Calculated properties

Crystal; System; Theory; Remark; Result
nitrogen substituting for oxygen in amorphous InGaZnO₄; original O-site coordination: Ga, Zn and In at 1.81, 2.00 and 2.10 Å, respectively; r²SCAN; "a learned potential made the glass; not checked against measurements, and a related check on crystals missed; one site in one model"; "V_O filling energy per ½N₂ (charge 0 vacant, -1 occupied, εF at the CBM, negative if energy is released) 0.75 eV; V_O filling energy per ½N₂ (charge +2 vacant, -1 occupied, εF at the CBM, negative if energy is released) 1.10 eV"
a-SiO₂ (4.1 OH/nm²); "reaction O-H* + HfCpCl3 → O-HfCl3* + CpH (HfCpCl3 = trichloro(cyclopentadienyl)hafnium) at a full inhibitor layer of bis(dimethylamino)dimethylsilane (bound by SiMe2(NMe2)2 + H* → SiC4H12N* + C2H7N; 2.1 per nm²), 1.45 nm² periodic slab, gas held at 10 Pa"; transition-state theory on r2SCAN+rVV10; "not checked against measurements; an unconfirmed saddle; one patch of a glass that a learned potential made; the slab has a lower form; with estimated vibrations"; "base-10 logarithm of the Arrhenius A factor for reaction from the adsorbed precursor state in s⁻¹ at 250 °C 11.4; log10 of the rate constant from the adsorbed state in s⁻¹ at 250 °C -7.4"
adsorbate-free (1̄11) face of monoclinic-phase HfO₂; "band of the skeletal bend at N bonded to two C and two Hf (mixed with the rock of CH3 bonded to N; the higher in wavenumber of 2 such; one mode per cell) at the reacting site after the step SiMe3(NMe2) → SiMe3* + NMe2*, 1.3 nm² surface cell"; GGA-PBEsol; "not checked against measurements; the product may have lower forms; rough, from few k-points"; IR intensity per cell summed over both in-plane directions 0.1 km/mol
pristine AlN (101̄0) facet; "Si atom (in C4H12NSi; bonded to 2 C and N, and to N of the surface) of reacted SiMe2(NMe2)2 (split into C4H12NSi (on Al and N) and C2H6N (on Al)), areal coverage of 1.08 per square nanometer"; HSE06 ΔSCF on r2SCAN+rVV10 geometries; "not checked against measurements; other products may be lower"; Si 2p3/2 BE shift vs. Si bonded to 2 N and 2 C in Me2Si(NMe2)2(g) 0.22 eV